{"compound": "orthorhombic InTeTl", "space_group": "#36", "method": "LDA", "remark": "doubtful: it includes the strain energy of another functional's geometry", "mixing energy relative to In2Te and Tl2Te in the P63/mmc structure [meV/atom]": 0.811}